First-principles data

cobalt disilicide (CoSi2) (space group Fm-3m, no. 225), stoichiometric crystal by PBEsol + transition-state theory with r2SCAN vibrations (remark: the same calculation in r2SCAN missed its lab check on diffusion in compounds; the vibrations may not be converged with the k-points; a lower path may exist) => common logarithm of the net-transport formula-unit diffusivity (not a tracer diffusivity) in cm²/s at 100 °C -50.6, common logarithm of the net-transport formula-unit diffusivity (not a tracer diffusivity) in cm²/s at 300 °C -34.3, common logarithm of the net-transport formula-unit diffusivity (not a tracer diffusivity) in cm²/s at 400 °C -29.8
palladium silicide (Pd2Si) (space group P-62m, no. 189), stoichiometric crystal by r2SCAN + transition-state theory with r2SCAN vibrations (remark: this method missed its lab check on diffusion in compounds; the vibrations may not be converged with the k-points; the crystal distorts easily, so it may depend on the cell; may be far off, as the crystal is nearly unstable; a lower path may exist) => log10[Df.u. (cm² s⁻¹)] for net mass transport, not tracer diffusion, at 100 °C, ∥ c -27.3, log10[Df.u. (cm² s⁻¹)] for net mass transport, not tracer diffusion, at 300 °C, ∥ c -19.1, log10[Df.u. (cm² s⁻¹)] for net mass transport, not tracer diffusion, at 400 °C, ∥ c -16.9, pre-exponential term of the formula-unit diffusion coefficient for net transport in the c direction (not a tracer diffusivity) 7e-05 cm²/s